1. GaAs [F-43m], Si on Ga's site at the As core of the Frank partial of vacancy type, Burgers vector 1/3⟨111⟩, line along ⟨110⟩, fault plane (111), lowest core structure found, one defect per 16.0 Å of line: r2SCAN distance from Si to its nearest atom (at the core, charge +1) 2.35 Å, Löwdin charge of Si (at the core, charge +1) 0.36 e, distance of its best site from the core's centre (charge +1) 3.6 Å, excess Voronoi volume of its best site in the clean core (charge +1) -5.8 %